First-principles data

formula & space group & functional & remark & result \\
\hline
InTl2Cl3 & Cmcm & r2SCAN+rVV10 & - & electron density of states mass 1.4 m_e; effective density of conduction states at 300 K 4e+19 per cm³; distance to the next conduction band 0.00 eV; hole mass 1.5 m_e; hole density of states mass 5.0 m_e; effective density of valence states at 300 K 2.8e+20 per cm³ \\
ZrPm2Cs2Se6 & C2/m & r2SCAN+rVV10 & - & volume 34.3 Å³/atom \\
ZrHfSbAs & P63mc & r²SCAN & - & resistivity times mean free path along worst axis 48.6 ×10⁻¹⁶ Ω m² \\
ThCe3K4Se8 & R-3m & r2SCAN+rVV10 & - & magnetisation 0.090 T; spin polarisation at Fermi level 81 % \\
FrK2As & Fm-3m & r2SCAN+rVV10 & - & distance to the next valence band 0.00 eV \\
IrMgGe & P-62m & r²SCAN & - & field gradient Vzz (Mg) 0.87 ×10²¹ V/m²; field gradient's asymmetry (Mg) 0.81; quadrupole coupling size (Mg) 4.18 MHz; highest NQR line (Mg) 1.14 MHz \\
TiCoKSe3 & P21/m & HSE06 & - & calculated least direct gap 0.94 eV \\
In2YBa & P4/mmm & r²SCAN & - & states at the Fermi level per eV per atom of its element (Ba 5d) 0.57; states at the Fermi level per eV per atom of its element (Y 4d) 0.78; states at the Fermi level per eV per atom of its element (In 5s) 0.066; states at the Fermi level per eV per atom of its element (In 5p) 0.43 \\
Sc3CuS & Cmcm & r²SCAN & metallic, and in good metals electrons carry most of the heat & bulk over shear modulus 1.97; longitudinal sound speed 6.06 km/s; transverse sound speed 3.34 km/s; mean sound speed 3.72 km/s; Debye temperature 412 K; minimum lattice thermal conductivity 0.98 W/(m K) \\
Ti3V3Ge5 & C2/m & r²SCAN & - & calculated band gap 0.00 eV \\
ZrSc2Y & Amm2 & r²SCAN & - & mean Bader basin volume (Y) 22.6 Å³; mean Bader basin volume (Sc) 20.2 Å³; mean Bader basin volume (Zr) 41.1 Å³ \\
C18H15FN2O2 & P-1 & r2SCAN + SOC & - & valence spin splitting 0.00 meV; valence spin splitting coefficient α 0.00 eV Å; conduction spin splitting 0.00 meV; conduction spin splitting coefficient α 0.00 eV Å \\
Mg4ScY5 & P4/mmm & r²SCAN & - & bulk modulus 44 GPa \\
MoSr3O6 & C2/m & r2SCAN shifted to the HSE06 gap & - & refractive index at long wavelengths 2.08; electronic permittivity 4.33; refractive index at 589 nm 2.16; birefringence at long wavelengths 0.038; birefringence at 589 nm 0.047; Abbe number 18 \\
NaZn4P3 & R-3m & r2SCAN shifted to the HSE06 gap & - & calculated onset above band gap 1.02 eV; onset of direct absorption at 10 per μm 2.43 eV; direct absorption at 589 nm 0.45 per μm; efficiency of an ideal solar cell 0.5 μm thick by direct absorption 11.8 % \\
PdCu5Ga2 & Pbam & r²SCAN & - & resistivity times mean free path along worst axis 10.1 ×10⁻¹⁶ Ω m² \\
Al4RuMg & Pmma & r²SCAN & - & bulk modulus 100 GPa \\
Ru3Nb2Sc & P4/mmm & r²SCAN & - & net moment 0.04 μB/atom \\
Cu2Sr & I41/amd & r²SCAN & - & nearest neighbours (Cu–Cu) 2.44 Å; nearest neighbours (Sr–Cu) 3.23 Å \\
MoScBa2O6 & I4/mmm & r2SCAN+U shifted to the HSE06 gap & - & calculated onset above band gap 1.61 eV; onset of direct absorption at 10 per μm 3.09 eV; direct absorption at 589 nm 0.071 per μm; efficiency of an ideal solar cell 0.5 μm thick by direct absorption 4.9 % \\
USc2Tl2Se6 & C2/m & r2SCAN+rVV10 & - & energy above hull 16 meV/atom; cohesive energy 4.67 eV/atom; density 6.34 g/cm³; formation energy with spin-orbit coupling -1.432 eV/atom \\
Rb2NaTlAs2 & Ibam & r2SCAN+rVV10 & - & electrons per atom (filled shells, Rb 4p) 6.0; band centre from the valence band top (filled shells, Rb 4p) -12.02 eV; electrons per atom (filled shells, Tl 6s) 1.3; band centre from the valence band top (filled shells, Tl 6s) -6.23 eV; electrons per atom (filled shells, Tl 6p) 1.8; electrons per atom (filled shells, As 4s) 1.7 \\
NbNaSeS & P63mc & r²SCAN & - & energy above hull 7 meV/atom; cohesive energy 4.55 eV/atom; density 4.93 g/cm³ \\
GaPtBa2 & P21/m & r²SCAN & - & field gradient Vzz (Ga) 4.63 ×10²¹ V/m²; field gradient's asymmetry (Ga) 0.74; quadrupole coupling size (Ga) 19.1 MHz; highest NQR line (Ga) 10.4 MHz \\